First-principles data

At the PBEsol level, Ba2ZrSnO6 [Fm-3m] (under +1.2% shear between [001] and [110]) shows a softest optical mode frequency at q = 0 (negative if unstable) of 24.02 cm-1, a mean high-frequency relative permittivity of 4.682 and a static refractive index n(0) averaged over directions of 2.164. According to LDA, B2NP [P3m1] has a softest optical mode frequency at q = 0 (negative if unstable) of 271.0 cm-1. According to r²SCAN+D3(BJ), InGaSe2 [R3m] (at 6 GPa) has a softest optical mode frequency at q = 0 (negative if unstable) of 52.79 cm-1. At the MACE-MPA-0 (machine-learned potential) level, SrYPt4C4 [F222] (remark: doubtful: it relaxed to a cell whose proportions differ from the given one's by over 8%) shows a softest optical mode frequency at q = 0 (negative if unstable) of -191.8 cm-1. At the GFN1-xTB (tight binding) level, fluorite-type NiSi2 (under uniaxial strain of -1.2% in the [001] direction) shows a softest optical mode frequency at q = 0 (negative if unstable) of 171.8 cm-1. According to PBEsol, rock-salt SnSe [Fm-3m] (under uniaxial strain of -1.5% in the [001] direction) has a softest optical mode frequency at q = 0 (negative if unstable) of 40.68 cm-1. According to SevenNet-0 (machine-learned potential), HfPtS4 [P-4m2] has a softest optical mode frequency at q = 0 (negative if unstable) of -50.09 cm-1. According to MACE-MPA-0 (machine-learned potential), CdCuO2 [P3m1] has a softest optical mode frequency at q = 0 (negative if unstable) of 48.13 cm-1. According to PBE, anti-Ruddlesden-Popper Ca4Sb2O [I4/mmm] has a softest optical mode frequency at q = 0 (negative if unstable) of 56.35 cm-1. According to PBE, InAlN2 [P3m1] (with the lattice vectors of GaAlN2) has a softest optical mode frequency at q = 0 (negative if unstable) of 24.84 cm-1. According to r2SCAN, Sr2NbZrO6 [P4/mmm] has a softest optical mode frequency at q = 0 (negative if unstable) of 48.86 cm-1. According to SevenNet-0 (machine-learned potential), BaCaHf2O6 [Fm-3m] has a softest optical mode frequency at q = 0 (negative if unstable) of -163.4 cm-1.